We ran r2SCAN on Mg6TlNaS8 [Fm-3m, cubic] and found that its D_calc is 3.52 g/cm³, its energy above the convex hull of competing phases is 47 meV atom⁻¹ and its atomisation energy per atom is 3.69 eV/atom.
When OsFeCa2O6 [Cm, monoclinic] is calculated with r2SCAN+U, the D_calc is 6.14 g/cm³ and the energy above the convex hull of competing phases is 15 meV atom⁻¹.
We ran r2SCAN on La3SiO [Pnma, orthorhombic] and found that its D_calc is 6.04 g/cm³, its atomisation energy per atom is 5.40 eV/atom and its density of states at the Fermi energy is 0.411 per eV per atom.
When MgSb2Se4 [R-3m, rhombohedral] is calculated with r2SCAN, the D_calc is 5.26 g/cm³, the energy above the convex hull of competing phases is 41 meV atom⁻¹ and the atomisation energy per atom is 3.01 eV/atom.
When TiCu2Se3 [Pmmn, orthorhombic] is calculated with r2SCAN+rVV10, the D_calc is 5.34 g/cm³, the energy above the convex hull of competing phases is 28 meV atom⁻¹ and the atomisation energy per atom is 4.28 eV/atom.
We ran r2SCAN on ReTaY2B8 [Pmc21, orthorhombic] and found that its D_calc is 8.21 g/cm³, its energy above the convex hull of competing phases is 3 meV atom⁻¹ and its atomisation energy per atom is 6.82 eV/atom.
When SnRh3Ge2 [P-62m, hexagonal] (spin-unpolarized) is calculated with r2SCAN, the D_calc is 9.25 g/cm³, the atomisation energy per atom is 5.04 eV/atom and the density of states at the Fermi energy is 0.335 per eV per atom.
We ran r2SCAN on NiMoB2 [Pnma, orthorhombic] and found that its D_calc is 8.05 g/cm³, its energy above the convex hull of competing phases is -3 meV atom⁻¹, its atomisation energy per atom is 6.08 eV/atom and its density of states at the Fermi energy is 0.28 per eV per atom.
When tungsten pentoxide [Pba2, orthorhombic] is calculated with r2SCAN+U, the D_calc is 8.59 g/cm³ and the energy above the convex hull of competing phases is 44 meV atom⁻¹.
We ran r2SCAN on CaGeSi [P-6m2] and found that its D_calc is 3.57 g/cm³, its energy above the convex hull of competing phases is 168 meV atom⁻¹, its atomisation energy per atom is 3.88 eV/atom and its density of states at the Fermi energy is 0.45 per eV per atom.
We ran r2SCAN+U on monazite-type CeVO4 [P21/c] and found that its D_calc is 5.19 g/cm³ and its energy above the convex hull of competing phases is 25 meV atom⁻¹. In experiments on CeVO4 (I41/amd), the density is 4730 kg/m³, or 4.73 g/cm³ (295 K).
We ran r2SCAN on calcium sulfate [I41/amd, tetragonal] and found that its D_calc is 3.05 g/cm³, its energy above the convex hull of competing phases is 16 meV atom⁻¹ and its atomisation energy per atom is 5.11 eV/atom. Experimentally, CaSO4 (Cmcm) has a cohesive energy of 2887.8 kJ/mol, or 4.9883 eV per atom (298 K, standard enthalpy of atomisation). Experimentally, CaSO4 (orthorhombic, Cmcm) has a density of 2.96 g/cm³ (298 K).
We ran r2SCAN on ordered NiIn0.5Ga0.5 [Pmm2, orthorhombic] and found that its D_calc is 8.16 g/cm³, its energy above the convex hull of competing phases is 14 meV atom⁻¹, its atomisation energy per atom is 3.92 eV/atom and its density of states at the Fermi energy is 0.44 per eV per atom.
When ZnCdSb3As [P41, tetragonal] is calculated with r2SCAN, the D_calc is 5.48 g/cm³, the energy above the convex hull of competing phases is 32 meV atom⁻¹ and the atomisation energy per atom is 2.26 eV/atom.
We ran r2SCAN+U on CuSiBO4 [I-4, tetragonal] and found that its D_calc is 3.93 g/cm³ and its energy above the convex hull of competing phases is 82 meV atom⁻¹.
When Cs6ZnTl6Ge6 [R-3] is calculated with r2SCAN, the D_calc is 5.55 g/cm³, the energy above the convex hull of competing phases is 32 meV atom⁻¹ and the atomisation energy per atom is 2.36 eV/atom.
When GaBaP2N5 [P212121, orthorhombic] is calculated with r2SCAN+rVV10, the D_calc is 4.91 g/cm³, the energy above the convex hull of competing phases is 35 meV atom⁻¹ and the atomisation energy per atom is 5.03 eV/atom.
When BeAl2SiN4 [Pc] is calculated with r2SCAN, the D_calc is 3.27 g/cm³, the energy above the convex hull of competing phases is 19 meV atom⁻¹ and the atomisation energy per atom is 5.85 eV/atom.
When Ga4OSe4 [P2/m, monoclinic] is calculated with r2SCAN, the D_calc is 4.48 g/cm³, the energy above the convex hull of competing phases is 54 meV atom⁻¹ and the atomisation energy per atom is 3.60 eV/atom.
When GaPt2Se2 [P63/mmc, hexagonal] is calculated with rev-vdW-DF2, the D_calc is 10.79 g/cm³, the energy above the convex hull of competing phases is 118 meV atom⁻¹ and the density of states at the Fermi energy is 0.47 per eV per atom.
When SiB4O8 [I-4] is calculated with r2SCAN, the D_calc is 1.89 g/cm³, the energy above the convex hull of competing phases is 51 meV atom⁻¹ and the atomisation energy per atom is 6.62 eV/atom.
We ran r2SCAN on NbMgN2 [P63/mmc, hexagonal] and found that its D_calc is 5.81 g/cm³, its atomisation energy per atom is 5.68 eV/atom and its density of states at the Fermi energy is 0.329 per eV per atom.
We ran r2SCAN on InSr [Fdd2, orthorhombic] and found that its D_calc is 4.88 g/cm³, its energy above the convex hull of competing phases is -29 meV atom⁻¹, its atomisation energy per atom is 2.66 eV/atom and its density of states at the Fermi energy is 0.16 per eV per atom.
When rock salt germanium selenide [Fm-3m, cubic] is calculated with r2SCAN+rVV10, the D_calc is 5.76 g/cm³, the atomisation energy per atom is 3.54 eV/atom and the density of states at the Fermi energy is 0.003 per eV per atom. When GeSe (Pnma) is measured, the cohesive energy is 642 kJ/mol (heats of formation). When GeSe (orthorhombic, Pnma) is measured, the density is 5.52 g/cm³.